Calculated properties

a parallel bilayer of WS2 with its upper layer shifted 1/6 of the cell's long diagonal from AbA AbA stacking (under a vertical pressure of 1 GPa, sites lettered from the bottom, anions in capitals, AbA BcB is at 1/3) was studied in r2SCAN+rVV10 (remark: not checked against measurements), where its stacking energy (enthalpy) relative to AbA BcB equals 59.25 meV per unit cell, its distance from the top atomic plane of the lower layer to the bottom atomic plane of the upper layer equals 3.341 angstrom and its dipole potential step (upper vacuum relative to lower vacuum) equals -12.1 mV.
Within DFT-r2SCAN, an In atom (bonded to 6 O; 3.91 Å from the defect) at an O vacancy (charge 0; the missing O was bonded to 2 In and 2 Zn; nearest metals Zn at 1.6 Å, In at 1.9 Å, In at 2.2 Å, Zn at 2.4 Å and In at 3.5 Å) in amorphous In-Ga-Zn-O (In:Ga:Zn = 2:1:1) (remark: such values missed their lab check, which had only other elements; a learned potential made the glass; the sign means little, as η is near 1) is found to have a C_Q(¹¹⁵In) of 227 MHz and a quadrupolar asymmetry parameter ηQ of 1.
S substituting for Al at the NiAl(110)/Ta-terminated WC-type TaN(0001) coincidence interface (A = 1.51 nm² per solute, coincidence lattice of 13:20 surface meshes, azimuthal rotation 16.1°, TaN strained by 1.5% and -0.6%) was studied in RPBE (remark: the same calculation in r2SCAN missed its lab check; an idealized interface, with no sites tried inside the TaN; the conductor would break within itself first), where its Δ(2γ_int) per solute atom in the Rice-Wang model, solute on the TaN fracture surface (negative = embrittling) equals -2.47 eV.
A substitutional Br dopant (Br_Si) in diamond cubic Si (Fd-3m) (+1 charge state, 1 × 10²⁰ defects per cm³, excluding phonon scattering by free carriers) was studied in r2SCAN + T-matrix and Boltzmann transport (remark: this method missed its lab check on dopants that give free carriers; rough, as its electronic state depends on the k-points), where its κL at 200 K equals 86.0 W/(m K), its κL at 400 K equals 50.7 W/(m K) and its κL at 600 K equals 37.0 W/(m K).
Within HISS, N occupying the oxygen site in a-InGaZnO4 cooled from the melt at 270 K/ps (site-averaged, Fermi level at the conduction band minimum (n-type limit), ½N2 and ½O2 references) (remark: a learned potential made the glass; not checked against measurements, and a related check on crystals missed) is found to have an E_form, charge state +1 of 6.23 eV and an E_form, charge state -1 of 3.66 eV.
In-doped Ge (Fd-3m, 6.8×10²⁰ cm⁻³, 1.56 at.% substitutional In) (periodic array of neutral dopants, at the undoped r2SCAN lattice, conduction band edge taken at L) was studied in DFT-r2SCAN (remark: the same calculation in HSE06 missed its lab check), where its Δm*_opt/m*_opt due to SOC (undoped host, rigid bands, same p) equals 14 %.
Within DFT-r2SCAN, a Na interstitial (Na_i) in alpha-quartz SiO2 (P3_221) (total magnetization (μB): 0 for q = +1, 1 for q = 0) (remark: one charge is never the lowest (negative U)) is found to have an offset ΔQ of the potential energy curve minima for charge states +1 and 0 of 7.31 amu^½ Å and a peak atomic displacement for the +1/0 charge-state pair of 0.77 angstrom.
interfacial Si in the Cu(111)/Ti-TiN(111) coincidence interface (Ti-terminated TiN) (A = 0.66 nm² per solute, coincidence lattice of 4:3 surface meshes, azimuthal rotation 30°, TiN strained by -2.4% and -2.4%) was studied in DFT-PBEsol (remark: the same calculation in r2SCAN missed its lab check; an idealized interface, with no sites tried inside the TiN; the conductor would break within itself first), where its Rice-Wang strengthening energy per solute atom (positive = strengthening, negative = embrittling), solute remaining on the Cu surface equals 0.16 eV.
tetragonal (P42/nmc) Hf0.5Zr0.5O2 with Be on 6.25% of the cation sites and compensating vacancies on 3.12% of the O sites (stress-free, one quasi-random Hf15Zr15Be2O62 cell) was studied in HSE06 on r2SCAN+rVV10 geometries (remark: not checked against measurements), where its calculated electronic band gap (counting any defect levels) equals 5.75 eV.
H2 on Al/Ni-terminated NiAl(110) with 8.5 preadsorbed CH3 per nm² (lateral cell area: 0.94 nm²) was studied in rev-vdW-DF2, where its d_H–H of the adsorbed species equals 0.75 angstrom.
A surface Ru atom (bonded to H and 9 Ru; 1.2 Å below the adsorbate-free surface's top heavy atom) beside the adsorbed product of the step NH3 → NH2* + H* (NH3 dissociates at a bond to H) on Ru(0001) slab with an ordered (2×2) overlayer of O adatoms in threefold hcp positions (¼ monolayer) (surface coverage 0.99 nm⁻²) was studied in PBEsol ΔSCF on r2SCAN+rVV10 geometries (remark: the product may have lower forms), where its EB(Ru 3d5/2) (EF = 0, calibrated to one experimental line) equals 279.55 eV and its ΔBE(Ru 3d5/2) vs. the substrate peak equals -0.44 eV.
Within DFT-HSE06, Ni on Si's site in 4H-SiC (P63mc) (4H polytype, charge +1, spin 1/2, on the hexagonal site of Si, about Cs symmetry, nucleus: Si with 4 C at 1.87 to 1.89 Å, 3.13 Å from the atom with the most spin, mean of 2 alike) is found to have a net spin within the atom's Voronoi cell of 0.013 electrons, a PAW-sphere s spin population of the atom of 0.002 electrons, a l = 1 component of the spin population in the atom's PAW sphere of 0.005 electrons and an integrated d spin density inside the atomic PAW sphere of 0.002 electrons.
Within transition-state theory on ωB97M-V//r2SCAN+rVV10, the reaction AsH3(g) → AsH2* + H* (dissociative adsorption; AsH2 goes to the Ga atom and H to the As atom) at a threefold atom at the trench's edge and the dimer atom that it bears (bare Ga and bare As) on clean GaAs(001) β2(2×4) (lateral cell area of 2.55 nm²) (remark: r2SCAN+rVV10 missed its lab check on barriers) is found to have a log10 r (r in s⁻¹ per free site), from the gas phase at 1 Torr and 400 °C of -2.7, a log10 r (r in s⁻¹ per free site), from the gas phase at 1 Torr and 550 °C of -1.7, a log10 r (r in s⁻¹ per free site), from the gas phase at 1 Torr and 700 °C of -1.0, a common logarithm of the rate constant in s⁻¹ for the adsorbed reactant to cross the barrier at 400 °C of 2.6, a common logarithm of the rate constant in s⁻¹ for the adsorbed reactant to cross the barrier at 550 °C of 4.4 and a common logarithm of the rate constant in s⁻¹ for the adsorbed reactant to cross the barrier at 700 °C of 5.6.
a free pair of neutral scandium and molybdenum atoms (lowest state found, referenced to the free atoms) was studied in scalar-relativistic LDA (remark: not checked against measurements), where its pair potential V(r) at r = 1.2 Å equals 38.24 eV, its pair potential V(r) at r = 1.3 Å equals 21.39 eV, its pair potential V(r) at r = 1.4 Å equals 10.74 eV, its pair potential V(r) at r = 1.5 Å equals 4.211 eV, its pair potential V(r) at r = 1.6 Å equals 0.447 eV and its pair potential V(r) at r = 1.8 Å equals -2.982 eV.
Within B2GP-PLYP-D3(BJ)//ωB97X-D3(BJ), the gas-phase ion-pair formation e⁻ + Mo(NtBu)H → Mo(NtBu)⁺ + H⁻ + e⁻ (remark: not checked against measurements; spin-contaminated) is found to have a thermochemical reaction threshold ΔE(0 K) of 8.41 eV.
a free pair of neutral selenium and cadmium atoms (lowest state found, referenced to the free atoms) was studied in scalar-relativistic MP2 (remark: not checked against measurements), where its pair potential V(r) at r = 0.8 Å equals 486.2 eV, its pair potential V(r) at r = 0.9 Å equals 296.8 eV, its pair potential V(r) at r = 1 Å equals 181.0 eV, its pair potential V(r) at r = 1.1 Å equals 111.9 eV, its pair potential V(r) at r = 1.2 Å equals 70.30 eV and its pair potential V(r) at r = 1.3 Å equals 44.56 eV.
the gas-phase ion-pair formation e⁻ + PbOCl → PbO⁺ + Cl⁻ + e⁻ was studied in r2SCAN-D4//ωB97X-D3(BJ) (remark: not checked against measurements), where its thermochemical reaction threshold ΔE(0 K) equals 7.64 eV.
Within rev-vdW-DF2, Al-terminated Al3Ta(110) with an adsorbed F atom is found to have a minimum adsorbate–surface F–Al distance of 1.91 angstrom.
an N dangling bond (backed by two Si) near the interface of Si3N4 on the polar faces of GaN (5.5 Å into the amorphous Si3N4 from interface 1, the Ga face, (0001), of GaN against Si3N4, total charge 0, reaction: N• + H2 → N-H + H) was studied in DFT-r2SCAN (remark: one path at one site in one model; the released atom ends up bonded, not free; not checked against measurements), where its reverse reaction barrier equals 1.07 eV.
A Ge substitutional on N (Ge_N) in beta-Si3N4 (energetically preferred configuration in each charge state) was studied in DD-r2SCAN (remark: not checked against measurements), where its Ω_rel for q = +3 with EF at the valence-band maximum equals 3.7 Å3, its Ω_rel for q = +3 with EF at the conduction-band minimum equals 10.5 Å3, its biaxial strain coefficient of the formation energy ((001) plane, tensile strain positive) in charge state +3, Fermi energy at the valence-band maximum equals -328 meV/%, its minimum ∂E_form/∂ε over orientations, uniaxial tension along [100] with lateral relaxation, charge state +3, Fermi level at Ev equals -149 meV/% and its maximum strain derivative of the defect formation energy over orientations, uniaxial tension along [100], charge state +3, Fermi level at the VBM equals -29 meV/%.
gaseous Hf(CF3)Cl3⁺ (doublet, rearranged, cation of: trichloro(trifluoromethyl)hafnium) was studied in ωB97X-D3(BJ), where its Hf–C interatomic distance equals 2.446 angstrom and its shortest hafnium–chlorine distance equals 2.288 angstrom.
Within PBEsol (partly with r2SCAN force constants) + T-matrix and Boltzmann transport, a vacancy on the P sublattice of zinc-blende InP (F-43m) (+3 charge state, 1 × 10²⁰ defects per cm³, excluding phonon scattering by free carriers) (remark: the same calculation in r2SCAN missed its lab check on dopants that give free carriers; the defect's scattering is probably a little low; a lower structure may have been missed; this charge state may not be the stable one) is found to have a κL at 200 K of 17.7 W/(m K), a κL at 400 K of 10.7 W/(m K) and a κL at 600 K of 7.70 W/(m K).
Within transition-state theory with Eckart tunneling on r2SCAN-D4//ωB97X-D3(BJ), the reaction SiH2Cl2(g) + Si2H6(g) → SiH3SiH2Cl(g) + SiH3Cl(g) (remark: not checked against measurements) is found to have a log₁₀ of the second-order rate constant (cm³ molecule⁻¹ s⁻¹) in the infinite-pressure limit at 100 °C of -45.0, a log₁₀ of the second-order rate constant (cm³ molecule⁻¹ s⁻¹) in the infinite-pressure limit at 200 °C of -38.5, a log₁₀ of the second-order rate constant (cm³ molecule⁻¹ s⁻¹) in the infinite-pressure limit at 300 °C of -34.3 and a log₁₀ of the second-order rate constant (cm³ molecule⁻¹ s⁻¹) in the infinite-pressure limit at 400 °C of -31.2.
A Ti substitutional on Hf (Ti_Hf) in monoclinic HfO2 (charge -1, spin 1/2, about C1 symmetry, nucleus: Ti with 7 O at 2.03 to 2.32 Å, part of the defect and with the most spin) was studied in r2SCAN on HSE06 geometries (remark: transition-metal guests' couplings missed their lab check; much of the isotropic part may be the PAW potential's error; the orbital term is left out, and may be large; in a test radical the isotropic part was over 25% off the all-electron value), where its isotropic part of the ⁴⁷Ti hyperfine tensor equals 24.2 MHz.